Computed values

At the DFT-HSE06 level, the (101) face of rutile O₂V [#136] (film thickness 4.8 Å) (remark: doubtful) shows an electron affinity (EA) of 4.84 eV.
According to PET-OMat-S (machine-learned potential), Sn substituting for Sb in CuSbF6 [Fm-3m] (1 in 4) has a substitution energy of -0.63 eV.
At the rev-vdW-DF2 level, arsenic incorporated on the germanium sublattice (AsGe) in monoclinic GeSi₂Sn₂ [#12] (on 1 of 6 sublattice sites) shows a DOS within ~0.4 eV of E_F of 0.294 states/eV per atom.
At the DFT (LDA) level, boron incorporated on the carbon sublattice (BC) (site 1 of 3) in monoclinic C₃Ge₂Si₃ [#6] (on 1 of 12 sublattice sites) (remark: doubtful: it includes the strain energy of another functional's geometry) shows a substitution energy of -0.79 eV.
According to DFT-HSE06, orthorhombic Ba₂Ag₃PdZn₄ intermetallic [#21] (remark: doubtful: a label or description may not fit the structure that was computed) has an E_mix (ref. BaAg₂Zn₂ and BaPd₂Zn₂, both I4/mmm) of 6.383 meV/atom.
According to DFT-PBEsol, a (100)-oriented film of Au₂Ag₁₂In₅ intermetallic (~13 Å thick, indexed on the ordered crystal's axes, outermost In replaced by Pd) has a mean nearest-neighbor separation of 2.758 angstrom, a thickness excluding van der Waals radii of 11.86 angstrom and a nearest-neighbor distance between a substituted site and the rest of the film of 2.634 angstrom.
At the DFT-PBEsol level, tetragonal barium zinc selenide (BaZnSe₂) [#84] shows a B_0 of 27 GPa.
At the PET-OMat-S (machine-learned potential) level, Ni7PdAu6Al2 [C2] shows a volume per atom of 14.0 Å3/atom.
At the r²SCAN+rVV10 level, the (112̄0) face of rhombohedral La₄STe₃ [#166] (film thickness 10.9 Å) (remark: doubtful: it includes the strain energy of another functional's geometry) shows a γ_surf of 0.97 J/m2.
At the DFT-r2SCAN level, a neutral vacant zinc site (VZn) in trigonal magnesium zinc oxide (Mg₂ZnO₃) [#164] (24-atom host supercell) shows a mean outward relaxation of the nearest neighbours around the defect of 0.083 angstrom and a max. displacement of host atoms of 0.099 angstrom.
According to r²SCAN-L, nickel incorporated on the niobium sublattice (NiNb) in 1T-NbSe₂ (25% Ni substitution) has a DOS within ~0.4 eV of E_F of 0.593 states/eV per atom.
At the DFT-PBEsol level, tin incorporated on the arsenic sublattice (SnAs) in monoclinic As₂BaO₈Zr [#12] (on 1 of 8 sublattice sites) (remark: doubtful: two programs disagree under PBEsol) shows a substitution energy of 2.44 eV.